[PBE] Lu4Rh7Ge6 (Im-3m): calculated band gap = 0.00 eV
[r2SCAN] K3Ra2BaSb3 (Imm2): net magnetic moment = 0.00 μB per atom
[rev-vdW-DF2] Th2SeS3 (P21/m): density = 7.73 g/cm³, energy above competing phases = 2 meV/atom
[r2SCAN] TiIrGe (Pnma), ISPIN = 1: volume = 15.2 Å³ per atom